gaseous AlCl(NH2)2 (name: diamidochloroaluminium) was studied in ωB97M-V without VV10//ωB97X-D3(BJ) (remark: not checked against measurements), where its static isotropic electronic polarizability α_iso equals 8.32 Å3. Within HSE06 hybrid DFT, a Cl(O) center in m-ZrO2 (charge 0, spin 1/2, on the O site with 3 Zr at a mean 2.09 Å, about C1 symmetry, nucleus: Zr with 7 O at 2.06 to 2.30 Å, 3.3 Å from the atom with the most spin) (remark: hardly checked against measurements for such a metal; the orbital term is left out, and may be large; the isotropic part lacks core polarization) is found to have a ⁹¹Zr dipolar hyperfine term T (A∥ = a_iso + 2T) of -0.71 MHz. The reaction O-H* + HfCp2Me2 → O-Hf(C5H5)2Me* + CH4 (HfCp2Me2 = bis(cyclopentadienyl)dimethylhafnium) on W native oxide, modeled as a-WO3 with 4.1 OH/nm² (1.46 nm² of surface per supercell) was studied in optB88-vdW//r2SCAN+rVV10 (remark: r2SCAN+rVV10 missed its lab check on barriers; a lower path may exist; one patch of a glass that a learned potential made), where its activation energy from the adsorbed state equals 0.18 eV and its saddle-point energy relative to the isolated reactants equals -0.93 eV. Within r2SCAN + spin-orbit coupling, V2GaC MAX phase (remark: not checked against measurements) is found to have an a-axis ρ₀λ figure of merit in the constant-mean-free-path approximation of 9.91 ×10⁻¹⁶ Ω m², a ρ₀λ product along c (constant mean free path approximation) of 19.7 ×10⁻¹⁶ Ω m² and a direction-averaged ρ₀λ product (constant mean free path approximation) of 11.9 ×10⁻¹⁶ Ω m². the gas-phase reaction Ge(EtCp)2 → Ge(EtCp) + EtCp was studied in PBE0-D3(BJ) (remark: not checked against measurements), where its bond dissociation enthalpy, ΔH_298 equals 260.5 kJ mol⁻¹ and its reaction entropy at a temperature of 298 K and a pressure of 1 bar equals 207 J/(mol K). Within CCSD(T)//ωB97X-D3(BJ), the gas-phase dissociation NHCl2 → NHCl + Cl (remark: not checked against measurements) is found to have a ΔE_diss(0 K) of 1.97 eV. Within rev-vdW-DF2, Ga-substitutional Ge in freestanding ML GaSe is found to have a lowest-energy charge state for a mid-gap Fermi level of 1 e. a self-trapped hole center in a-In2O3 (peroxide configuration, q = +2) (on atoms at most a few Å from an O site at the VB maximum, starting In–O bond distances 2.03/2.07/2.07 Å) was studied in HISS (remark: a learned potential made the glass; not checked against measurements, and a related check on crystals missed; one site in one model), where its transition level ε(2+/0) measured down from the CBM equals 1.60 eV and its transition level ε(2+/0) measured from the VBM equals 1.36 eV. Within r2SCAN + Kubo-Greenwood on PBEsol geometries, amorphous-phase Pd2Si (rapidly cooled from the melt, vibrations excluded) (remark: this method missed its lab check on glasses; a learned potential made the glass) is found to have a ρ_res of 155 μΩ-cm. An Au(Ru) center in RuAl [Pm-3m, No. 221] was studied in r2SCAN meta-GGA (remark: not checked against measurements), where its dissolution energy of Au with elemental bulk Au and Ru as reference states equals -0.23 eV. Within r2SCAN meta-GGA, a V(N) center in BN [F-43m, No. 216] (charge +3, atom: N with 4 B at 1.46 to 1.64 Å, 2.5 Å from the defect) is found to have a net Bader charge on N in the ground state of -2.19 e and a change in N Bader charge relative to the perfect crystal of 0.00 e. CH3NH2 adsorbed on Ni/Si-terminated NiSi(111) was studied in r2SCAN+rVV10//rev-vdW-DF2 (remark: the same calculation in rev-vdW-DF2 missed its lab check on binding energies), where its Gibbs adsorption energy within the harmonic approximation at 200 °C and 10 Pa equals -0.42 eV, its Gibbs adsorption energy within the harmonic approximation at 300 °C and 10 Pa equals -0.17 eV and its Gibbs adsorption energy within the harmonic approximation at 400 °C and 10 Pa equals 0.07 eV.